Relaxed structures from a DFT study of Hf on Au's site at the 1/2⟨110⟩ edge dislocation in Au (Fm-3m)

They can include metastable forms and reference structures, such as a clean host or a free molecule. Learned potentials proposed many of the starting structures, and made any amorphous part.

The defect in the dipole's cell (Au743Hf), relaxed in PBEsol with the first 500 atoms held:
744
Lattice="45.2454 0 0 0.075 28.1256 2.5003 0 0 10.0012" pbc="T T T"
Au 8.725 1.284 0.74
Au 23.876 1.319 0.722
Au 11.742 1.388 0.701
Au 14.77 1.437 0.68
Au 17.816 1.442 0.676
Au 20.855 1.407 0.688
Au 36.059 7.801 0.727
Au 38.954 7.782 0.73
Au 41.85 7.791 0.73
Au 44.748 7.834 0.726
Au 2.397 7.917 0.72
Au 30.279 7.947 0.721
Au 33.164 7.853 0.723
Au 5.265 8.04 0.729
Au 27.429 8.082 0.746
Au 2.692 1.002 0.824
Au 5.706 1.143 0.784
Au 26.898 1.184 0.766
Au 8.085 8.195 0.786
Au 24.631 8.24 0.828
Au 41.935 0.827 0.868
Au 44.934 0.892 0.854
Au 10.857 8.327 0.906
Au 21.872 8.342 0.965
Au 19.122 8.338 1.106
Au 13.607 8.359 1.054
Au 16.362 8.323 1.15
Au 13.216 3.692 1.431
Au 16.287 3.703 1.404
Au 19.368 3.695 1.414
Au 7.133 3.493 1.539
Au 25.469 3.533 1.517
Au 10.166 3.622 1.484
Au 22.427 3.647 1.46
Au 37.453 3.122 1.637
Au 40.42 3.116 1.639
Au 1.121 3.234 1.616
Au 43.388 3.154 1.634
Au 31.498 3.261 1.604
Au 4.117 3.352 1.584
Au 28.494 3.389 1.567
Au 0.866 10.234 1.57
Au 43.256 10.17 1.56
Au 3.706 10.35 1.588
Au 6.524 10.511 1.628
Au 26.188 10.561 1.65
Au 9.333 10.673 1.691
Au 23.378 10.706 1.72
Au 3.58 17.543 1.659
Au 6.395 17.71 1.705
Au 9.23 17.838 1.727
Au 12.082 17.915 1.736
Au 14.941 17.947 1.742
Au 17.8 17.95 1.741
Au 20.657 17.926 1.733
Au 12.148 10.764 1.77
Au 14.959 10.774 1.836
Au 17.758 10.766 1.849
Au 20.563 10.766 1.799
Au 14.734 5.961 2.128
Au 17.836 5.956 2.11
Au 11.62 5.932 2.216
Au 20.948 5.943 2.174
Au 27.104 5.74 2.337
Au 8.536 5.837 2.303
Au 24.056 5.868 2.272
Au 38.944 5.437 2.425
Au 33.065 5.519 2.405
Au 36.009 5.46 2.419
Au 41.877 5.451 2.424
Au 44.818 5.5 2.414
Au 2.53 5.586 2.391
Au 30.101 5.614 2.378
Au 5.511 5.705 2.356
Au 44.653 12.575 2.41
Au 2.242 12.672 2.435
Au 22.379 27.209 2.439
Au 13.37 27.258 2.431
Au 16.373 27.289 2.425
Au 19.377 27.273 2.427
Au 5.064 12.825 2.466
Au 7.881 12.995 2.504
Au 24.837 13.035 2.514
Au 10.707 13.117 2.546
Au 2.024 19.863 2.49
Au 4.35 26.916 2.527
Au 7.366 27.061 2.485
Au 25.385 27.099 2.469
Au 10.372 27.181 2.451
Au 22.01 13.134 2.558
Au 13.537 13.169 2.586
Au 16.361 13.175 2.608
Au 19.182 13.169 2.596
Au 4.832 20.02 2.564
Au 7.691 20.152 2.58
Au 10.581 20.245 2.574
Au 13.479 20.298 2.568
Au 16.376 20.317 2.565
Au 19.271 20.307 2.564
Au 22.166 20.265 2.566
Au 1.331 26.782 2.569
Au 10.233 1.343 3.22
Au 25.387 1.255 3.243
Au 13.253 1.419 3.188
Au 16.292 1.444 3.176
Au 19.338 1.43 3.18
Au 22.366 1.37 3.203
Au 34.611 7.822 3.225
Au 37.507 7.788 3.229
Au 40.402 7.783 3.231
Au 43.299 7.808 3.229
Au 0.952 7.87 3.223
Au 31.719 7.895 3.221
Au 3.836 7.973 3.221
Au 28.848 8.009 3.228
Au 6.682 8.115 3.25
Au 1.189 0.941 3.341
Au 4.198 1.07 3.305
Au 7.216 1.216 3.263
Au 26.023 8.162 3.279
Au 9.475 8.27 3.34
Au 0.808 15.003 3.265
Au 3.63 15.142 3.306
Au 6.448 15.313 3.343
Au 43.435 0.854 3.363
Au 23.248 8.304 3.393
Au 9.273 15.454 3.371
Au 12.109 15.536 3.394
Au 20.619 15.545 3.396
Au 23.454 15.48 3.37
Au 14.947 15.566 3.411
Au 17.783 15.567 3.412
Au 6.047 22.423 3.434
Au 9.021 22.534 3.402
Au 11.973 22.612 3.381
Au 20.78 22.63 3.375
Au 14.911 22.654 3.371
Au 17.844 22.66 3.369
Au 12.233 8.358 3.48
Au 20.498 8.352 3.541
Au 3.036 22.29 3.481
Au 14.983 8.34 3.616
Au 17.743 8.322 3.647
Au 14.748 3.701 3.913
Au 17.829 3.701 3.905
Au 20.9 3.68 3.934
Au 26.984 3.461 4.044
Au 8.648 3.562 4.013
Au 23.95 3.597 3.988
Au 11.689 3.666 3.956
Au 35.969 3.141 4.133
Au 38.937 3.113 4.139
Au 41.903 3.13 4.138
Au 32.992 3.211 4.118
Au 44.876 3.189 4.128
Au 2.616 3.289 4.102
Au 29.999 3.321 4.088
Au 5.622 3.421 4.063
Au 41.827 10.155 4.056
Au 44.685 10.196 4.064
Au 2.288 10.285 4.078
Au 5.117 10.426 4.105
Au 27.593 10.475 4.123
Au 2.176 17.46 4.127
Au 7.929 10.596 4.157
Au 24.784 10.642 4.183
Au 10.74 10.73 4.23
Au 4.986 17.629 4.186
Au 7.81 17.78 4.218
Au 10.655 17.883 4.233
Au 13.511 17.936 4.24
Au 19.228 17.942 4.238
Au 22.084 17.901 4.227
Au 16.371 17.952 4.243
Au 4.433 24.638 4.248
Au 7.445 24.777 4.207
Au 10.434 24.886 4.177
Au 22.317 24.912 4.167
Au 13.409 24.956 4.161
Au 16.376 24.985 4.156
Au 19.343 24.97 4.157
Au 21.971 10.748 4.261
Au 13.555 10.776 4.307
Au 19.159 10.769 4.331
Au 1.404 24.503 4.301
Au 16.359 10.767 4.351
Au 16.286 5.958 4.608
Au 19.389 5.955 4.633
Au 22.508 5.913 4.725
Au 13.179 5.955 4.667
Au 7.017 5.772 4.833
Au 25.588 5.808 4.809
Au 10.07 5.893 4.764
Au 37.477 5.444 4.924
Au 40.41 5.44 4.926
Au 1.049 5.539 4.904
Au 34.539 5.485 4.914
Au 43.346 5.471 4.921
Au 4.016 5.642 4.875
Au 31.586 5.562 4.893
Au 28.608 5.674 4.86
Au 0.826 12.616 4.923
Au 11.871 27.226 4.939
Au 20.878 27.247 4.931
Au 14.871 27.28 4.927
Au 17.875 27.287 4.926
Au 3.654 12.743 4.95
Au 6.472 12.912 4.985
Au 9.293 13.065 5.025
Au 23.424 13.094 5.036
Au 3.421 19.942 5.036
Au 2.84 26.845 5.049
Au 5.859 26.99 5.006
Au 8.871 27.126 4.967
Au 23.88 27.16 4.952
Au 12.122 13.151 5.067
Au 14.95 13.175 5.101
Au 17.771 13.173 5.106
Au 20.595 13.158 5.079
Au 6.256 20.09 5.077
Au 9.134 20.204 5.078
Au 12.03 20.277 5.071
Au 14.928 20.312 5.066
Au 17.823 20.316 5.064
Au 20.719 20.291 5.065
Au 45.068 26.729 5.089
Au 8.725 1.284 5.741
Au 23.876 1.319 5.722
Au 11.742 1.388 5.702
Au 14.77 1.437 5.68
Au 17.816 1.442 5.676
Au 20.855 1.407 5.689
Au 36.059 7.801 5.728
Au 38.954 7.782 5.73
Au 41.85 7.791 5.731
Au 44.748 7.834 5.727
Au 2.397 7.917 5.721
Au 30.279 7.947 5.722
Au 33.164 7.853 5.723
Au 5.265 8.04 5.729
Au 27.429 8.082 5.746
Au 2.692 1.002 5.825
Au 5.706 1.143 5.785
Au 26.898 1.184 5.767
Au 8.085 8.195 5.787
Au 24.631 8.24 5.829
Au 2.22 15.065 5.786
Au 5.039 15.228 5.826
Au 41.935 0.827 5.868
Au 44.934 0.892 5.855
Au 10.857 8.327 5.907
Au 7.859 15.39 5.858
Au 10.69 15.503 5.884
Au 22.037 15.52 5.884
Au 13.528 15.556 5.904
Au 16.365 15.569 5.914
Au 19.2 15.56 5.907
Au 7.538 22.482 5.917
Au 10.499 22.578 5.89
Au 13.443 22.638 5.875
Au 19.311 22.649 5.871
Au 22.252 22.601 5.881
Au 16.378 22.661 5.87
Au 21.872 8.342 5.966
Au 1.511 22.229 6.014
Au 4.548 22.358 5.955
Au 19.122 8.338 6.106
Au 13.607 8.359 6.054
Au 16.362 8.323 6.15
Au 13.216 3.692 6.431
Au 16.287 3.703 6.404
Au 19.368 3.695 6.415
Au 7.133 3.493 6.54
Au 25.469 3.533 6.517
Au 10.166 3.622 6.485
Au 22.427 3.648 6.46
Au 37.453 3.122 6.637
Au 40.42 3.116 6.64
Au 1.121 3.234 6.617
Au 43.388 3.154 6.635
Au 31.498 3.261 6.605
Au 4.117 3.352 6.585
Au 28.494 3.389 6.568
Au 0.866 10.234 6.57
Au 43.256 10.17 6.56
Au 3.706 10.35 6.589
Au 6.524 10.511 6.628
Au 26.188 10.561 6.65
Au 9.333 10.673 6.692
Au 23.378 10.706 6.721
Au 3.58 17.543 6.66
Au 6.395 17.71 6.705
Au 9.23 17.838 6.727
Au 12.082 17.915 6.737
Au 14.941 17.947 6.742
Au 17.8 17.95 6.742
Au 20.657 17.926 6.733
Au 5.942 24.71 6.727
Au 8.942 24.836 6.69
Au 11.923 24.926 6.667
Au 20.829 24.947 6.661
Au 23.809 24.867 6.678
Au 14.893 24.976 6.658
Au 17.859 24.983 6.656
Au 12.148 10.764 6.77
Au 14.959 10.774 6.837
Au 17.758 10.766 6.85
Au 20.563 10.766 6.8
Au 2.92 24.567 6.774
Au 14.734 5.961 7.129
Au 17.836 5.956 7.11
Au 11.62 5.933 7.217
Au 20.948 5.943 7.175
Au 27.104 5.74 7.338
Au 8.536 5.837 7.304
Au 24.056 5.868 7.272
Au 38.944 5.437 7.426
Au 33.065 5.519 7.405
Au 36.009 5.46 7.42
Au 41.877 5.451 7.425
Au 44.818 5.5 7.414
Au 2.53 5.586 7.392
Au 30.101 5.614 7.378
Au 5.511 5.705 7.356
Au 44.653 12.575 7.411
Au 2.242 12.672 7.436
Au 22.379 27.209 7.44
Au 13.37 27.258 7.432
Au 16.373 27.289 7.426
Au 19.377 27.273 7.427
Au 5.064 12.825 7.467
Au 7.881 12.995 7.505
Au 24.837 13.035 7.515
Au 10.707 13.117 7.547
Au 2.024 19.863 7.491
Au 4.35 26.916 7.527
Au 7.366 27.061 7.486
Au 25.385 27.099 7.47
Au 10.372 27.181 7.452
Au 22.01 13.134 7.559
Au 13.537 13.169 7.587
Au 16.361 13.175 7.608
Au 19.182 13.169 7.597
Au 4.832 20.02 7.564
Au 7.691 20.152 7.581
Au 10.581 20.245 7.575
Au 13.479 20.298 7.568
Au 16.376 20.317 7.565
Au 19.271 20.307 7.565
Au 22.166 20.265 7.567
Au 1.331 26.782 7.57
Au 10.233 1.343 8.22
Au 25.387 1.255 8.244
Au 13.253 1.419 8.188
Au 16.292 1.444 8.177
Au 19.338 1.43 8.18
Au 22.366 1.37 8.203
Au 34.611 7.822 8.226
Au 37.507 7.788 8.23
Au 40.402 7.783 8.231
Au 43.299 7.808 8.229
Au 0.952 7.87 8.224
Au 31.719 7.895 8.221
Au 3.836 7.973 8.222
Au 28.848 8.009 8.229
Au 1.189 0.941 8.341
Au 4.198 1.07 8.306
Au 7.216 1.216 8.263
Au 6.682 8.115 8.25
Au 26.023 8.162 8.279
Au 9.475 8.27 8.34
Au 0.808 15.003 8.265
Au 3.63 15.142 8.307
Au 6.448 15.313 8.344
Au 43.435 0.854 8.364
Au 23.248 8.304 8.393
Au 9.273 15.454 8.372
Au 12.109 15.536 8.395
Au 20.619 15.545 8.397
Au 23.454 15.48 8.37
Au 14.947 15.566 8.411
Au 17.783 15.567 8.413
Au 6.047 22.423 8.435
Au 9.021 22.534 8.402
Au 11.973 22.612 8.381
Au 20.78 22.63 8.375
Au 14.911 22.654 8.372
Au 17.844 22.66 8.37
Au 12.233 8.358 8.481
Au 20.498 8.352 8.541
Au 3.036 22.29 8.481
Au 14.983 8.34 8.616
Au 17.743 8.322 8.647
Au 14.749 3.701 8.913
Au 17.829 3.701 8.905
Au 20.9 3.68 8.934
Au 26.984 3.461 9.044
Au 8.648 3.562 9.013
Au 23.95 3.597 8.989
Au 11.689 3.666 8.957
Au 35.969 3.141 9.134
Au 38.937 3.113 9.139
Au 41.903 3.13 9.139
Au 32.992 3.211 9.118
Au 44.876 3.189 9.128
Au 2.616 3.289 9.102
Au 29.999 3.321 9.088
Au 5.622 3.421 9.064
Au 41.827 10.155 9.056
Au 44.685 10.196 9.065
Au 2.288 10.285 9.078
Au 5.117 10.426 9.106
Au 27.593 10.475 9.123
Au 2.176 17.46 9.128
Au 7.928 10.596 9.157
Au 24.784 10.642 9.183
Au 10.74 10.73 9.23
Au 4.986 17.629 9.186
Au 7.81 17.78 9.219
Au 10.655 17.883 9.233
Au 13.511 17.936 9.24
Au 19.228 17.942 9.238
Au 22.084 17.901 9.227
Au 16.371 17.952 9.243
Au 4.433 24.638 9.249
Au 7.445 24.777 9.207
Au 10.434 24.886 9.177
Au 22.317 24.912 9.168
Au 13.409 24.956 9.161
Au 16.376 24.985 9.156
Au 19.343 24.97 9.158
Au 21.971 10.748 9.261
Au 13.555 10.776 9.308
Au 19.159 10.769 9.332
Au 1.404 24.503 9.301
Au 16.359 10.767 9.352
Au 16.286 5.958 9.609
Au 19.389 5.955 9.633
Au 22.508 5.913 9.726
Au 13.179 5.955 9.667
Au 7.017 5.772 9.833
Au 25.588 5.808 9.81
Au 10.07 5.893 9.765
Au 37.477 5.444 9.924
Au 40.41 5.44 9.926
Au 1.049 5.539 9.905
Au 34.539 5.485 9.914
Au 43.346 5.471 9.921
Au 4.016 5.642 9.875
Au 31.586 5.562 9.893
Au 28.608 5.674 9.86
Au 0.826 12.616 9.923
Au 11.871 27.226 9.94
Au 20.878 27.247 9.932
Au 14.871 27.28 9.928
Au 17.875 27.287 9.926
Au 3.654 12.743 9.951
Au 6.472 12.912 9.985
Au 9.293 13.065 10.026
Au 23.424 13.094 10.037
Au 3.421 19.942 10.036
Au 2.84 26.845 10.049
Au 5.859 26.99 10.006
Au 8.871 27.126 9.967
Au 23.88 27.16 9.953
Au 12.122 13.151 10.068
Au 14.95 13.175 10.101
Au 17.771 13.173 10.107
Au 20.595 13.158 10.08
Au 6.256 20.09 10.078
Au 9.134 20.204 10.079
Au 12.03 20.277 10.071
Au 14.928 20.312 10.066
Au 17.823 20.316 10.065
Au 20.719 20.291 10.066
Au 45.068 26.729 10.089
Au 2.22 15.065 10.787
Au 5.039 15.228 10.826
Au 7.859 15.39 10.859
Au 10.69 15.503 10.884
Au 22.037 15.52 10.884
Au 13.528 15.556 10.905
Au 16.365 15.569 10.915
Au 19.2 15.56 10.907
Au 7.538 22.482 10.917
Au 10.499 22.578 10.89
Au 13.443 22.638 10.875
Au 19.311 22.649 10.872
Au 22.252 22.601 10.882
Au 16.378 22.661 10.87
Au 1.511 22.229 11.014
Au 4.548 22.358 10.956
Au 5.941 24.71 11.727
Au 8.942 24.836 11.691
Au 11.923 24.926 11.668
Au 20.829 24.947 11.661
Au 23.809 24.867 11.679
Au 14.893 24.976 11.658
Au 17.859 24.983 11.656
Au 2.92 24.567 11.774
Au 32.926 0.914 0.846
Au 29.913 1.04 0.816
Au 35.926 0.843 0.86
Au 38.94 0.818 0.874
Au 34.481 3.169 1.628
Au 40.397 10.148 1.552
Au 34.685 10.188 1.559
Au 37.539 10.155 1.552
Au 31.837 10.263 1.574
Au 29.002 10.39 1.601
Au 0.771 17.39 1.592
Au 31.953 17.413 1.578
Au 29.149 17.577 1.64
Au 26.334 17.745 1.687
Au 23.504 17.861 1.718
Au 38.997 19.778 2.142
Au 41.755 19.738 2.226
Au 36.23 19.778 2.201
Au 33.475 19.792 2.312
Au 38.978 12.532 2.378
Au 41.814 12.535 2.389
Au 33.311 12.602 2.409
Au 36.144 12.552 2.386
Au 30.479 12.706 2.438
Au 44.505 19.747 2.363
Au 30.696 19.897 2.444
Au 27.657 12.871 2.472
Au 27.899 20.059 2.544
Au 28.406 26.954 2.513
Au 25.048 20.186 2.564
Au 34.444 26.708 2.598
Au 37.504 26.679 2.629
Au 40.536 26.658 2.624
Au 43.562 26.692 2.606
Au 31.415 26.819 2.568
Au 37.571 14.932 3.186
Au 40.392 14.924 3.189
Au 43.222 14.933 3.222
Au 34.75 14.958 3.213
Au 31.425 0.971 3.333
Au 28.41 1.108 3.292
Au 31.925 15.031 3.257
Au 29.102 15.181 3.296
Au 26.282 15.352 3.334
Au 37.427 0.819 3.369
Au 40.438 0.816 3.374
Au 34.425 0.87 3.36
Au 26.707 22.465 3.423
Au 23.73 22.566 3.391
Au 32.765 22.212 3.544
Au 29.712 22.328 3.467
Au 45.217 22.179 3.559
Au 39.012 22.14 3.705
Au 42.102 22.133 3.652
Au 35.954 22.16 3.699
Au 38.988 17.337 3.943
Au 36.184 17.341 3.958
Au 41.791 17.317 3.976
Au 33.373 17.376 4.024
Au 38.968 10.147 4.051
Au 33.259 10.218 4.065
Au 36.111 10.166 4.054
Au 30.416 10.318 4.085
Au 44.607 17.344 4.054
Au 30.557 17.495 4.109
Au 27.747 17.666 4.164
Au 24.925 17.811 4.205
Au 28.324 24.678 4.239
Au 25.309 24.815 4.193
Au 34.393 24.43 4.345
Au 31.349 24.531 4.303
Au 37.487 24.416 4.407
Au 40.551 24.397 4.4
Au 43.607 24.413 4.358
Au 37.615 19.772 4.678
Au 40.369 19.761 4.673
Au 43.128 19.729 4.79
Au 34.847 19.757 4.762
Au 37.561 12.535 4.88
Au 40.395 12.531 4.881
Au 43.234 12.548 4.899
Au 31.894 12.642 4.922
Au 34.727 12.563 4.899
Au 0.637 19.793 4.933
Au 32.079 19.82 4.885
Au 29.066 12.783 4.953
Au 26.247 12.956 4.992
Au 29.312 19.979 5.008
Au 29.919 26.879 5.044
Au 26.895 27.03 4.991
Au 26.48 20.128 5.055
Au 23.61 20.231 5.067
Au 35.956 26.688 5.101
Au 39.015 26.665 5.13
Au 42.052 26.669 5.119
Au 32.937 26.752 5.086
Au 36.163 14.938 5.696
Au 38.983 14.925 5.684
Au 41.807 14.922 5.702
Au 33.336 14.982 5.734
Au 44.637 14.959 5.744
Au 32.928 0.916 5.848
Au 29.919 1.034 5.813
Au 30.509 15.092 5.777
Au 27.69 15.266 5.814
Au 35.928 0.842 5.865
Au 38.931 0.809 5.87
Au 24.869 15.422 5.853
Au 28.215 22.398 5.946
Au 25.214 22.52 5.902
Au 31.27 22.253 6.029
Au 43.661 22.147 6.106
Au 34.321 22.172 6.089
Au 37.466 22.145 6.207
Au 40.565 22.134 6.186
Au 37.587 17.337 6.445
Au 34.779 17.337 6.483
Au 40.39 17.322 6.451
Au 43.198 17.32 6.513
Au 34.482 3.17 6.629
Au 40.399 10.144 6.551
Au 34.684 10.184 6.562
Au 37.538 10.152 6.553
Au 31.837 10.261 6.575
Au 29.001 10.385 6.6
Au 0.77 17.392 6.592
Au 31.958 17.411 6.567
Au 29.147 17.572 6.636
Au 26.336 17.743 6.687
Au 23.504 17.862 6.716
Au 26.814 24.749 6.713
Au 45.131 24.448 6.83
Au 32.883 24.467 6.843
Au 29.846 24.596 6.767
Au 35.927 24.421 6.861
Au 39.012 24.401 6.902
Au 42.083 24.399 6.885
Au 41.75 19.738 7.218
Au 36.203 19.766 7.228
Au 38.988 19.771 7.167
Au 33.452 19.766 7.332
Au 38.981 12.521 7.376
Au 41.814 12.535 7.389
Au 33.31 12.6 7.41
Au 36.144 12.55 7.387
Au 30.475 12.694 7.436
Au 44.502 19.747 7.364
Au 27.656 12.868 7.471
Au 30.687 19.883 7.465
Au 27.893 20.056 7.533
Au 28.409 26.952 7.514
Au 25.046 20.185 7.563
Au 34.45 26.71 7.604
Au 37.478 26.664 7.617
Au 40.532 26.658 7.626
Au 43.563 26.692 7.607
Au 31.434 26.808 7.565
Au 37.576 14.924 8.184
Au 40.393 14.92 8.189
Au 43.221 14.933 8.222
Au 34.75 14.96 8.216
Au 31.422 0.97 8.333
Au 28.41 1.108 8.29
Au 31.92 15.023 8.254
Au 29.099 15.171 8.296
Au 26.282 15.351 8.335
Au 37.435 0.824 8.371
Au 40.44 0.816 8.371
Au 34.425 0.871 8.36
Au 26.697 22.462 8.417
Au 23.728 22.566 8.392
Au 29.731 22.32 8.469
Au 32.918 22.186 8.638
Au 45.216 22.177 8.558
Au 39.027 22.143 8.692
Au 42.112 22.129 8.659
Au 35.903 22.153 8.661
Au 38.988 17.332 8.937
Au 41.793 17.317 8.979
Au 33.376 17.4 9.03
Au 36.18 17.368 8.966
Au 38.968 10.148 9.053
Au 33.26 10.22 9.067
Au 36.111 10.169 9.056
Au 30.417 10.318 9.087
Au 44.607 17.343 9.052
Au 30.551 17.478 9.104
Au 27.744 17.662 9.166
Au 24.924 17.809 9.203
Au 28.326 24.673 9.231
Au 25.308 24.815 9.193
Au 31.372 24.516 9.285
Au 37.478 24.411 9.386
Au 40.552 24.397 9.398
Au 43.61 24.413 9.359
Au 34.434 24.459 9.384
Au 37.605 19.78 9.664
Au 40.403 19.759 9.673
Au 43.147 19.728 9.795
Hf 34.83 19.786 9.773
Au 37.56 12.539 9.881
Au 40.395 12.529 9.882
Au 43.233 12.548 9.899
Au 31.894 12.646 9.923
Au 34.727 12.572 9.898
Au 0.648 19.791 9.934
Au 32.062 19.81 9.9
Au 29.067 12.781 9.955
Au 26.248 12.956 9.993
Au 29.263 19.971 10.005
Au 29.92 26.875 10.036
Au 26.898 27.029 9.989
Au 26.454 20.127 10.059
Au 23.598 20.231 10.067
Au 35.979 26.694 10.12
Au 39.015 26.661 10.128
Au 42.051 26.668 10.118
Au 32.933 26.754 10.087
Au 36.161 14.948 10.696
Au 38.982 14.926 10.681
Au 41.806 14.921 10.705
Au 33.338 14.993 10.733
Au 44.637 14.957 10.743
Au 30.51 15.093 10.777
Au 27.691 15.266 10.818
Au 24.869 15.423 10.853
Au 28.194 22.398 10.934
Au 25.213 22.522 10.907
Au 31.225 22.263 10.995
Au 43.664 22.149 11.113
Au 40.553 22.133 11.185
Au 34.419 22.184 11.175
Au 37.475 22.156 11.184
Au 37.596 17.331 11.452
Au 40.39 17.325 11.451
Au 43.202 17.318 11.515
Au 34.78 17.38 11.474
Au 26.813 24.751 11.712
Au 45.132 24.45 11.832
Au 32.858 24.484 11.83
Au 29.835 24.603 11.759
Au 35.966 24.438 11.903
Au 39.014 24.399 11.902
Au 42.082 24.397 11.882
